formula  case  theory  remark  result
CsCl-type RhAl(110)–rock-salt TaN(111)–CsCl-type RhAl(110) trilayer with 7 atomic planes of N-terminated TaN  layers given from bottom to top, coincidence supercell of 8:12:8 surface cells, strain ≤ 2.9%, close-packed directions rotated by 7° then 7° from one crystal to the next  RPBE  the same calculation in r2SCAN missed its lab check; an idealized interface; a layer is distorted or partly rebuilt; counted to the lower form of the bare face  Wad of the TaN on the lower RhAl 0.94 J/m²; Wa, TaN/overlying RhAl interface 0.88 J/m²
Si-terminated fluorite CoSi2(111) / 4 atomic planes of hcp Ti(0001) / Si-terminated fluorite CoSi2(111) junction  lowest layer named first, shared in-plane supercell holding 7:12:7 surface cells, peak strain 1.5%, angle between close-packed rows across the lower interface 11°, across the upper 11°, metal on both sides oriented alike  RPBE  the same calculation in r2SCAN missed its lab check; an idealized interface; a layer is distorted or partly rebuilt  work of adhesion (between the lower CoSi2 and the Ti) 3.35 J/m²; interfacial work of adhesion between Ti and the overlying CoSi₂ 3.39 J/m²
the bcc V(110) / bcc W(110) junction  listed from the bottom up, matched at 9:8 surface cells, strained by up to 0.1%, each crystal's close-packed rows turned from the last one's by 19°  r²SCAN  this method missed its lab check; an idealized interface  work of adhesion between the lower V and the upper W 5.43 J/m²
all-(111) fcc Cu/rock-salt TaN/fcc Cu junction with 7 atomic planes of N-terminated TaN  lowest layer named first, shared in-plane supercell holding 13:9:13 surface cells, peak strain 1.5%, angle between close-packed rows across the lower interface 14°, across the upper 14°, metal on both sides oriented alike  r²SCAN  this method missed its lab check; an idealized interface; a layer is distorted or partly rebuilt; counted to the lower form of the bare face  interfacial work of adhesion between TaN and the underlying Cu 1.42 J/m²; work of adhesion between the TaN and the upper Cu 1.38 J/m²
Al-terminated θ-CuAl2(110) / 7 atomic planes of N-terminated rock-salt TaN(111) / Al-terminated θ-CuAl2(110) junction  layers given from bottom to top, coincidence supercell of 3:7:3 surface cells, strain ≤ 2.1%, close-packed directions rotated by 17° then 17° from one crystal to the next  RPBE  the same calculation in r2SCAN missed its lab check; an idealized interface; a layer is distorted or partly rebuilt; counted to the lower form of the bare face  Wad of the TaN on the lower CuAl₂ 0.48 J/m²; Wa, TaN/overlying CuAl₂ interface 0.54 J/m²